Calculated properties

## WNi4Pd (space group #216)
r2SCAN results
size of the spin moment per nickel atom with spin-orbit interaction included: 0.17 Bohr magnetons
net spin moment with SOC: 0.57 μB per formula unit

## Zr2CoPt3Si4 (space group #115)
r2SCAN results
size of the spin moment per cobalt atom with spin-orbit interaction included: 0.94 Bohr magnetons

## Ra2BiCmO6 (space group #12)
r2SCAN results
Cm-site μ_spin magnitude (incl. SO coupling): 6.05 Bohr magnetons

## K3PaPu2S6 (space group #12)
r2SCAN+rVV10 results
size of the spin moment per protactinium atom with spin-orbit interaction included: 0.93 Bohr magnetons
size of the spin moment per plutonium atom with spin-orbit interaction included: 4.77 Bohr magnetons
net spin moment with SOC: 11.61 μB per formula unit

## Mg14CrSb (space group #187)
r2SCAN results
size of the spin moment per chromium atom with spin-orbit interaction included: 4.09 Bohr magnetons

## CsCo2SbBr8 (space group #148)
r2SCAN+U+rVV10 results
size of the spin moment per cobalt atom with spin-orbit interaction included: 2.56 Bohr magnetons

## YbCo(OH)2Cl2 (space group #6)
r2SCAN+U+rVV10 results
size of the spin moment per ytterbium atom with spin-orbit interaction included: 0.20 Bohr magnetons
net spin moment with SOC: 2.68 μB per formula unit

## 6H-perovskite Ba3BiIr2O9
r2SCAN results
size of the spin moment per iridium atom with spin-orbit interaction included: 0.15 Bohr magnetons

## Co3Sb4O6F6 (space group R3)
r2SCAN+U results
size of the spin moment per cobalt atom with spin-orbit interaction included: 2.62 Bohr magnetons

## Rb3Pa2UAs6 (space group #12)
r2SCAN+rVV10 results
size of the spin moment per uranium atom with spin-orbit interaction included: 1.40 Bohr magnetons
net spin moment with SOC: 0.94 μB per formula unit

## MnRhTe (space group #216)
r2SCAN results
size of the spin moment per manganese atom with spin-orbit interaction included: 4.05 Bohr magnetons
net spin moment with SOC: 4.11 μB per formula unit

## UPdSn (space group #194)
r2SCAN results
size of the spin moment per uranium atom with spin-orbit interaction included: 2.34 Bohr magnetons

## FePt3Zn2 (space group P4/mmm)
r2SCAN results
size of the spin moment per iron atom with spin-orbit interaction included: 3.41 Bohr magnetons
net spin moment with SOC: 3.87 μB per formula unit

## CmPoCl (space group #62)
r2SCAN+rVV10 results
Cm-site μ_spin magnitude (incl. SO coupling): 6.63 Bohr magnetons

## Ra2CuAmO6 (space group I4/mmm)
r2SCAN+U results
size of the spin moment per copper atom with spin-orbit interaction included: 0.62 Bohr magnetons
size of the spin moment per americium atom with spin-orbit interaction included: 3.07 Bohr magnetons